compound; symmetry; case; measured; method; remark; result
AgAl7W12O48; P1; no spin; -; r²SCAN; -; formation energy -2.45 eV/atom
Co3Sn4; C2/m; -; -; r²SCAN; -; bulk modulus 99 GPa
Fe3 Sn1; P63/mmc; -; -; GGA-PBEsol; -; "shear modulus 64 GPa; Young's modulus 166 GPa"
O8 Sm1 Tl1 W2; C2/m; -; -; r²SCAN; -; formation energy -2.58 eV/atom
Gd2ZrO5; Cmcm; interstitial Mg; -; r²SCAN; -; "binding energy of one added Mg atom -1.65 eV; voltage for one added Mg atom -0.82 V; volume that one added Mg atom takes up 2.6 Å³; change of the cell's net moment with one Mg atom added 0.00 μB"
LaCo8Si5; I4/mcm; (110) surface; -; r²SCAN; -; work function 3.59 eV
Pb2 Se4 Si1; P21/c; neutral vacancy on the Se sublattice; -; r²SCAN; -; change of the net moment by a vacancy 0.00 μB
Ti4Al3; P6/mmm; -; -; r²SCAN; -; "shear modulus 102 GPa; Young's modulus 241 GPa"
O8 Ti4 V1; P1; -; -; r2SCAN+U+rVV10; -; magnetic moment 0.00 μB/atom
anti-Ruddlesden-Popper Sr4P2O; I4/mmm; -; -; HSE; -; calculated least direct gap 1.98 eV
As4 Sc8 Se3(001) slab; C2/m; -; -; r²SCAN; on the Sc4As3 side of (001), next to Sc; "barrier to splitting adsorbed NH3 in r2SCAN 0.96 eV; energy of NH3's fragments side by side in r2SCAN -2.11 eV; transition-state energy for splitting NH3 in r2SCAN -0.063 eV"
L12 titanium trialuminide; Pm-3m; interstitial Cl; -; r²SCAN; -; "binding energy of one added Cl atom -4.20 eV; volume that one added Cl atom takes up 29.8 Å³; change of the cell's net moment with one Cl atom added 0.00 μB"
KCuSn3; I4mm; (103) surface; -; r²SCAN; on the first side of (103), C next to Cu and K, H to Cu and Sn; energy of CH4's fragments side by side in r2SCAN 1.00 eV
La3 Mo1 O18 Si6; P3; -; -; r²SCAN; -; "density 4.14 g/cm³; energy above competing phases 92 meV/atom; cohesive energy 6.56 eV/atom"
C16 Zr2Ni; I4/mcm; (211) surface, no spin; -; r2SCAN+rVV10; -; work function 4.00 eV
Li1 O8 Sb3(100) slab; C2/c; -; -; r²SCAN; -; surface energy 1.37 J/m2
Nb1 Ni4(105) slab; Imma; spin-paired calculation; -; r²SCAN; -; surface energy 2.31 J/m2
Dy1 P2 Pt8; C2/m; -; -; r²SCAN; -; "density 16.64 g/cm³; energy above competing phases -7 meV/atom; states at Fermi level 0.40 per eV per atom"
Ca1 Ir2 O6; P-31m; neutral vacancy on the O sublattice; -; HSE; -; change of the net moment by a vacancy 0.00 μB
B20 NiSi; P213; (110) surface, no spin; NiSi (Pnma): work function = 4.82 eV; r²SCAN; -; work function 4.83 eV
Ag3 O12 V4; P2/c; -; -; r2SCAN+U; the magnetic order is undecided; magnetic moment 0.05 μB/atom
Co4 Ge1 Mn4 Si3; Pm; -; -; r²SCAN; -; bulk modulus 167 GPa
C1 Pt1 Ta2; P63/mmc; -; -; r²SCAN; -; magnetic moment 0.00 μB/atom
Al1 O3 Ta1; C2/m; -; -; HSE; -; formation energy -2.22 eV/atom
Ga1 Ge3 Ni2; R3m; -; -; r²SCAN; -; "density 7.46 g/cm³; energy above competing phases 39 meV/atom; cohesive energy 4.16 eV/atom; states at Fermi level 0.31 per eV per atom"
Mo1 Ni5; P-62m; -; -; r²SCAN; -; "density 9.64 g/cm³; energy above competing phases 44 meV/atom; cohesive energy 4.81 eV/atom; states at Fermi level 1.09 per eV per atom"
Ba1 Mn2 O4; P21/c; -; -; r2SCAN+rVV10; -; "density 5.32 g/cm³; energy above competing phases 20 meV/atom; cohesive energy 5.41 eV/atom"
CsSCN; Pnma; (011) surface; -; r²SCAN; -; surface energy 0.15 J/m2
Mo4 Nb3 Ti2(001) slab; I4/mmm; -; -; r²SCAN; -; work function 3.68 eV
yttrium nickelate (YNiO3); Pnma; -; -; r²SCAN; -; magnetic moment 0.20 μB/atom
ordered Hg0.25Cd0.75S; P-43m; Ag atom occupying a Cd lattice site; -; the study of a defect (r2SCAN+rVV10, against HSE06's band edges); -; defect's formation energy in mid-gap, under the growth that favours it 0.70 eV
Al1 Cu1 S1 Te1(102) slab; I212121; -; -; r²SCAN; -; surface energy 0.43 J/m2